Computed values

1. GaCoNa$_{2}$O$_{4}$ (#12), uniaxial strain ∥ [010]: +2.4%, transverse dimensions constant: PET-OMat-S+D3(BJ) (machine-learned potential) lowest ω$_{opt}$(Γ) (< 0 if imaginary) 171.3 1/cm
2. NaAs (P4/mmm): DFT-PBEsol lowest ω$_{opt}$(Γ) (< 0 if imaginary) 140.7 1/cm
3. Au4InBi (R3), -1.5% uniaxial strain along [0001]: DFT-PBEsol lowest ω$_{opt}$(Γ) (< 0 if imaginary) -27.09 1/cm
4. AgNaClBr (#160): DFT-PBE (remark: doubtful) lowest ω$_{opt}$(Γ) (< 0 if imaginary) 56.72 1/cm
5. Hg2SSe (P3m1), -3.6% biaxial strain in the (0001) plane, other dimensions held: DFT-PBEsol lowest ω$_{opt}$(Γ) (< 0 if imaginary) 10.77 1/cm
6. Ge$_{2}$Sc$_{2}$S$_{5}$ (#164): DFT (LDA) lowest ω$_{opt}$(Γ) (< 0 if imaginary) 35.27 1/cm
7. OsMgCa$_{2}$O$_{6}$ (#225): MACE-MPA-0 (machine-learned potential) lowest ω$_{opt}$(Γ) (< 0 if imaginary) -204.4 1/cm
8. magnesium tin nitride (MgSnN$_{2}$) (#122): DFT-PBE lowest ω$_{opt}$(Γ) (< 0 if imaginary) 160.5 1/cm